- CuFeV4O12 (C2): r²SCAN+U and HSE06 (remark: signs depend on the cell's orientation) e34 -0.11 C/m², e36 -0.02 C/m²
- MgTiRhGa (F-43m): r2SCAN (remark: signs depend on the cell's orientation) e14 -0.64 C/m²
- SrB12H12 (P31c): r2SCAN (remark: signs depend on the cell's orientation) e11 0.13 C/m², e15 0.04 C/m², e31 0.04 C/m², e33 -0.06 C/m²
- AuGaCr4S8 (F-43m): r²SCAN and PBEsol+U (remark: signs depend on the cell's orientation) e14 -0.12 C/m²
- GaTiSbO6 (P42nm): r2SCAN (remark: signs depend on the cell's orientation) e15 -0.23 C/m², e31 -0.33 C/m², e33 0.04 C/m²
- LiB6C (Amm2): r2SCAN (remark: signs depend on the cell's orientation) e15 0.04 C/m², e24 -0.30 C/m², e31 0.05 C/m², e32 -0.23 C/m², e33 0.16 C/m²
- SrTeSe2 (Pmn21): r²SCAN+rVV10 and r²SCAN (remark: signs depend on the cell's orientation) e15 -0.56 C/m², e24 0.11 C/m², e31 -1.60 C/m², e32 -0.27 C/m², e33 -0.57 C/m²
- Ga2TiO5 (P21): r2SCAN (remark: signs depend on the cell's orientation) e34 -0.03 C/m², e36 -0.01 C/m²